Simulation summary

beta-N4Si3, P incorporated on the Si sublattice, charge -1, P relaxed off the site, like an interstitial beside a vacancy, no free-carrier scattering, 1e20 defects/cm³, averaged over directions
functional: r²SCAN + T-matrix and Boltzmann transport
remark: this method missed its lab check on dopants that give free carriers; the defect's scattering is probably a little low; this method makes the pure crystal's conductivity far too high
added thermal resistivity at 300 K: 3.9 m K/kW